crystal	symmetry	system	method	result
InCrO$_2$	C2/m, No. 12	-0.75% (010) biaxial strain	DFT-PBEsol	DOS within ~0.4 eV of E$_F$ 0.240 states/eV per atom; largest local magnetic moment (spin contribution) 2.653 μB; total energy per atom referenced to zero strain 1.466 meV per atom; mean in-plane normal stress in the tension-positive convention -2.422 GPa
TiAuGa	P-6m2, No. 187	-	AM05	DOS within ~0.4 eV of E$_F$ 0.732 states/eV per atom
In$_3$Ga$_3$NSb$_5$	Pmm2, No. 25	-	BEEF-vdW	DOS within ~0.4 eV of E$_F$ 0.458 states/eV per atom
Ca$_3$TaTi$_2$O$_9$	P-3m1, No. 164	-	DFT (LDA)	DOS within ~0.4 eV of E$_F$ 0.189 states/eV per atom
MoReS$_4$	P-3m1, No. 164	at p = 1 GPa	r2SCAN+D3(BJ)	DOS within ~0.4 eV of E$_F$ 0.517 states/eV per atom
Ru6Ag6CuNi3	Fmm2	-	BEEF-vdW	DOS within ~0.4 eV of E$_F$ 1.046 states/eV per atom
AgMnBi	P4/nmm, No. 129	-	DFT-HSE06	DOS within ~0.4 eV of E$_F$ 0.161 states/eV per atom; largest local magnetic moment (spin contribution) 4.356 μB
V$_3$Cr$_4$	R-3, No. 148	at p = 7.5 GPa	DFT-r2SCAN	DOS within ~0.4 eV of E$_F$ 0.824 states/eV per atom